{"formula": "AlAu₂MgZn", "sg": "P3m1", "case": "(112̄0) face, film 6.7 angstroms in thickness", "xc": "r²SCAN", "remark": "doubtful", "density of states within about 0.2 eV of the Fermi energy [states/eV per atom]": 0.269}
{"formula": "TiNbMoS6", "case": "sheet", "xc": "GGA-PBEsol", "vacuum work function [eV]": 6.07}
{"formula": "AgMgY₂", "sg": "P4/mmm", "case": "(110) face, film 5.2 angstroms in thickness", "xc": "HISS", "vacuum work function [eV]": 3.53}
{"formula": "BaCd₂Cs₂O₄", "sg": "C2/m", "xc": "GGA-PBEsol", "bulk modulus B [GPa]": 43}
{"formula": "SrCaNF", "sg": "R3m", "xc": "GGA-PBEsol", "mean atomic volume [Å^3/atom]": 16.7}
{"formula": "CoRu₃V₄", "sg": "P4/mmm", "case": "(110) face, film 10.5 angstroms in thickness", "xc": "GGA-PBEsol", "magnetic moment [μB/atom]": 0.03}
{"formula": "CoYb₃", "sg": "Pnma", "case": "(100) face, film 3.6 angstroms in thickness", "xc": "r²SCAN+SOC", "remark": "4f moments left out", "magnetic moment [μB/atom]": 0.28}
{"formula": "A15 Nb₃Si", "sg": "Pm3̄n", "case": "vanadium atom occupying a Nb lattice site, site fraction 1/24", "xc": "GGA-PBEsol", "ΔE_sub [eV]": 0.12}
{"formula": "CuPd₉Zr₂", "sg": "P4/mmm", "case": "neutral antisite Cu on the Pd sublattice (Cu_Pd) (site 2 of 4), 24-atom supercell", "xc": "DFT-LDA", "density of states within about 0.4 eV of the Fermi energy [states/eV per atom]": 0.539}
{"formula": "Ca₄CoMg₃S₈", "sg": "Fmm2", "xc": "r²SCAN", "magnetic moment [μB/atom]": 0.19}
{"formula": "AgPdZr₄", "sg": "P4/mmm", "case": "neutral antisite Pd on the Ag sublattice (Pd_Ag), 24-atom host supercell, chemical potentials taken from the elemental phases", "xc": "MACE-MPA-0 (machine-learned potential)", "defect formation enthalpy ΔHf [eV]": -1.07}
{"formula": "tetragonal O₃PbTi", "sg": "P4mm", "case": "Ce atom occupying a Ti lattice site (Ce_Ti), x_Ce = 12.5%", "xc": "GGA-PBEsol", "remark": "doubtful: it relaxed to a cell whose proportions differ from the given one's by over 8%", "theoretical largest gap near EF [eV]": 1.426, "theoretical occupied-unoccupied gap [eV]": 1.426}